DFT results

crystal	symmetry	functional	result
zinc tin nitride	P-4m2	r²SCAN+rVV10	theoretical density 6.59 g/cm^3; decomposition energy (negative if stable) 10 meV atom⁻¹; E_coh 3.80 eV/atom
Zn3AsTe2	P6_3mc	r²SCAN+rVV10	theoretical density 5.65 g/cm^3; decomposition energy (negative if stable) 118 meV atom⁻¹; E_coh 2.49 eV/atom; density of states at the Fermi level 0.37 per eV per atom
CuAu5As	P4/mmm	PBEsol	theoretical density 15.30 g/cm^3; density of states at the Fermi level 0.36 per eV per atom
Pb2MgZn7Sn2O8	Cm	r2SCAN	theoretical density 6.54 g/cm^3; decomposition energy (negative if stable) 145 meV atom⁻¹; E_coh 3.64 eV/atom; density of states at the Fermi level 0.10 per eV per atom